Calculated properties

Task: estimate the DFT-PBEsol result for α-Sr2VO4 (No. 139) ((100)-plane biaxial strain: -1.5%, cell clamped out of plane).
Answer: electronic DOS in a window of about ±0.2 eV centered on the Fermi energy 0.319 states/eV per atom, spin polarization around the Fermi energy 82.25 %, max. atomic spin moment m_s 0.730 μB, E_strained − E_unstrained 7.034 meV per atom and average in-plane normal stress (+ tensile, − compressive) -5.685 GPa